{"formula": "SrCa3Zn2", "sg": "P4mm", "xc": "HSE06 hybrid DFT", "electronic DOS in a window of about ±0.4 eV centered on the Fermi energy [states/eV per atom]": 0.673}
{"formula": "ZnGePAs", "sg": "#9", "xc": "HSE06 hybrid DFT", "mean atomic volume [Å^3/atom]": 21.3}
{"formula": "Pb6S5Se", "sg": "#164", "case": "nitrogen atom occupying a sulfur lattice site (site 2 of 3), 1 in 15", "xc": "r2SCAN meta-GGA", "cell parameter a [Å]": 4.211, "cell parameter along the c axis [Å]": 20.64, "average of the 6 shortest interatomic distances from the doping site [Å]": 2.645, "relative change in volume per atom [%]": -2.654}
{"formula": "alpha-CuI2O6", "case": "fluorine atom occupying an oxygen lattice site (site 3 of 6), 1 in 24", "xc": "GGA-PBEsol", "total magnetic moment per cell [μB]": 3, "largest single-site spin moment (m_max) [μB]": 0.532}
{"formula": "In8PAs6Sb", "sg": "Fmm2", "case": "neutral P-on-In antisite (next to 4 As), 32-atom cell, from the pure elements", "xc": "r2SCAN+D3(BJ)-ATM", "remark": "doubtful: it includes the strain energy of another functional's geometry", "formation enthalpy [eV]": 2.62}
{"formula": "PdRbCsSe2", "sg": "#44", "xc": "HISS", "computed band gap E_g [eV]": 2.12}
{"formula": "Ca3V2O8 (calcium orthovanadate)", "sg": "#12", "case": "tellurium atom occupying a calcium lattice site (site 2 of 2), 1 in 12", "xc": "r2SCAN meta-GGA", "remark": "doubtful: two programs disagree under PBEsol", "largest single-site spin moment (m_max) [μB]": 0.391}
{"formula": "(110)-oriented RbCs2AsF6 surface", "sg": "#225", "case": "10.0 Å film", "xc": "HISS+SOC", "remark": "doubtful: it includes the strain energy of another functional's geometry", "surface formation energy [J/m2]": 0.20}
{"formula": "Sc2SiGeO7", "sg": "P21", "xc": "r2SCAN meta-GGA", "computed band gap E_g [eV]": 5.15}
{"formula": "3R-TaSe2", "sg": "R3m", "case": "In substituting for Ta, 14.3% In", "xc": "HSE06+D3(BJ)", "electronic DOS in a window of about ±0.4 eV centered on the Fermi energy [states/eV per atom]": 0.382}
{"formula": "VB (vanadium monoboride)", "sg": "#62", "case": "(001) face, 6.4 Å film", "xc": "r2SCAN-L", "electronic DOS in a window of about ±0.2 eV centered on the Fermi energy [states/eV per atom]": 0.709}
{"formula": "MoCu3Se4", "sg": "P-43m", "case": "P substituting for Se, 1 in 16", "xc": "r2SCAN meta-GGA", "substitution energy [eV]": -0.20}
{"formula": "GaRhLi2", "sg": "#216", "case": "neutral vacancy on the rhodium sublattice, 32-atom cell, from the pure elements", "xc": "PET-OMAD-S (machine-learned potential)", "formation enthalpy [eV]": 1.24}
{"formula": "CuKTe", "sg": "#194", "xc": "rev-vdW-DF2", "computed largest gap near E_F [eV]": 0.597, "computed energy of the lowest unoccupied state relative to the highest occupied state [eV]": 0.597}
{"formula": "Ag4HgGe2S7", "sg": "Cc", "case": "Si substituting for Ge (site 1 of 2), 1 in 4", "xc": "PET-OMAD-S (machine-learned potential)", "substitution energy [eV]": -0.91}
{"formula": "Cu2BaGeS4", "sg": "#152", "case": "neutral vacancy on the sulfur sublattice (site 2 of 2), 24-atom cell, from the pure elements", "xc": "r2SCAN+D3(BJ)-ATM", "formation enthalpy [eV]": 2.28}